Calculated properties

Within r2SCAN0, ordered In0.5Al1.5O3 (space group R-3) is found to have a calculated E_g (direct) of 6.978 eV.
Ba3NBi (space group P63/mmc) was studied in HSE06 hybrid DFT, where its calculated E_g (direct) equals 1.240 eV.